At the r2SCAN meta-GGA level, ZrZnAsN (space group Pmmn) shows a net magnetic moment of 0.00 μB per atom. At the HSE06 hybrid DFT level, ordered In0.5Al0.5Sb (space group I-42d) shows a net magnetic moment of 0.00 μB per atom.